Crystal; Space group; Case; Method; Remark; Result
Zr4Ga2Se3S5; No. 8; -; MS1; -; density of states within about 0.4 eV of the Fermi level 0.315 states/eV per atom
Ba2Pd6BSb; No. 12; neutral antisite boron on the palladium sublattice, vs. pure elements, 30 atoms/cell; r2SCAN meta-GGA; -; formation energy 1.69 eV
Mg2Zn4S3Se3; No. 6; neutral native zinc interstitial, vs. pure elements, 24 atoms/cell; r2SCAN meta-GGA; -; formation energy 3.03 eV
Cd2ZnSeTe2; No. 119; neutral antisite tellurium on the selenium sublattice, vs. pure elements, 30 atoms/cell; MACE-MPA-0 (machine-learned potential); -; formation energy 0.29 eV
ordered HfS1.2Te0.8; No. 156; -; r2SCAN+D3(BJ); doubtful: the average over energy may be far from the value at the Fermi level itself, and can even change the other way; density of states within about 0.4 eV of the Fermi level 0.213 states/eV per atom
Zr2Co2Al; P4/mbm; -; HSE06 hybrid DFT; -; theoretical band gap 0.00 eV
copper silver tin antimonide Cu2AgSn3Sb3; No. 146; -; optB88-vdW; -; volume 24.6 Å³/atom
platinum silver oxide PtAgO2; No. 12; platinum-site iridium, on 1 of 6 sublattice sites; DFT-LDA; -; theoretical gap between filled and empty levels 0.000 eV
intermetallic MnFe2Ni2(0001); No. 166; slab thickness = 12.0 Å; MEAM (force field); -; surface energy 2.22 J/m2
barium nickel oxide BaNi4O8; No. 166; -; HSEsol; -; largest spin moment on one atom 1.674 μB
intermetallic Mn3Co; No. 123; -; MEAM (force field); -; "elastic constant C11 158.6 GPa; elastic constant C12 161.6 GPa; elastic constant C13 143.7 GPa; elastic constant C33 173.5 GPa; elastic constant C44 84.39 GPa"
cadmium mercury zinc telluride CdHgZn3Te5; No. 8; -; HLE16; -; theoretical band gap 1.30 eV
intermetallic CoAu2CuSn4(11-20); No. 156; slab thickness = 8.2 Å; PET-OMat-S (machine-learned potential); -; surface energy 0.74 J/m2
intermetallic Ti7Mn2; No. 12; -; r2SCAN+rVV10; -; formation energy -0.08 eV/atom
zirconium niobium nitride ZrNb3N4; No. 187; nitrogen-site boron (next to 6 Nb), on 1 of 16 sublattice sites; r2SCAN+SOC; -; substitution energy 1.88 eV
CoCrP2; P21/m; (001) surface, 17.3 Å film; r2SCAN meta-GGA; doubtful: the cells may be in different spin or electronic states, so their differences needn't come from the stated change; surface energy 2.01 J/m2